Calculated properties

When hexagonal SmY [P6_3/mmc] is calculated with DFT (PBEsol) (remark: not the ground state), the elastic constant C12 is 22.49 GPa, the elastic constant C13 is 9.72 GPa, the elastic constant C33 is 62.99 GPa, the elastic constant C44 is 16.80 GPa, the largest atomic spin magnetic moment is 5.985 μB and the Voigt-Reuss-Hill Poisson ratio ν_VRH is 0.235.
We ran DFT (PBEsol) on trigonal NiPd [P-3m1] and found that its elastic constant C12 is 165.3 GPa, its elastic constant C13 is 152.7 GPa, its elastic constant C33 is 313.8 GPa, its elastic constant C44 is 45.06 GPa, its largest atomic spin magnetic moment is 0.786 μB and its unscreened plasma energy averaged over polarisation directions is 5.850 eV.